First-principles data

[r2SCAN meta-GGA] Rh3CoAs4 (space group Pm, no. 6): number of electrons in occupied 3d states per Co atom = 7.9, occupied Co 3d band centre relative to E_F = -2.28 eV, number of electrons in occupied 4d states per Rh atom = 8.2, occupied Rh 4d band centre relative to E_F = -3.35 eV, number of electrons in occupied 4s states per As atom = 1.6, occupied As 4s band centre relative to E_F = -12.22 eV
[r2SCAN meta-GGA] Ga2Zr4CN (space group P-3m1, no. 164): number of electrons in occupied 2p states per C atom = 3.3, occupied C 2p band centre relative to E_F = -3.18 eV, number of electrons in occupied 2p states per N atom = 4.0, occupied N 2p band centre relative to E_F = -5.32 eV